When silicon-site sulfur (SSi) in β-MoSi2 (1 in every 18 substituted) is calculated with HSE06 hybrid DFT, the theoretical HOMO-LUMO gap is 0.000 eV.

We ran HSE06 hybrid DFT on the (010) surface plane of PdHfSi (P21/m) (5.8 Å thick layer) and found that its near-Fermi-level density of states (DOS, window half-width ≈ 0.2 eV) is 0.385 states/eV per atom.

When zirconium-site lithium (LiZr) in ZrS (P4/nmm) (dopant: Li, 25%) is calculated with DFT (PBEsol) (remark: doubtful: this method may have relaxed the cell to another structure than the given one), the near-Fermi-level density of states (DOS, window half-width ≈ 0.4 eV) is 0.517 states/eV per atom.

When PtIr (P4/nmm) is calculated with r2SCAN+D3(BJ)-ATM+SOC, the near-Fermi-level density of states (DOS, window half-width ≈ 0.4 eV) is 1.075 states/eV per atom.

When ruthenium-site molybdenum (MoRu) in Ni3RuTi4 (P4/mmm) (1 in every 4 substituted) is calculated with r2SCAN meta-GGA, the cell parameter a is 4.275 angstrom, the unit cell dimension c is 5.995 angstrom, the average bond length at the dopant site (8 nearest neighbors) is 2.624 angstrom and the ΔV_atom/V_atom is 0.458 %.

We ran r2SCAN+D3(BJ)-ATM on tin-site indium (InSn) (next to 2 Si and 2 Sn) in ordered Sn0.25Ge0.1875Si0.5625 (Pm) (1 in every 8 substituted) and found that its theoretical HOMO-LUMO gap is 0.000 eV.

When the (100) surface plane of beta-AlAgO2 (13.4 Å thick layer) is calculated with rev-vdW-DF2, the electron affinity χ is 4.9 eV.

When a substitutional cadmium impurity (CdW) (14-fold site) in A15 W (1 in every 32 substituted) is calculated with r2SCAN meta-GGA, the energy of substitution is 2.8 eV.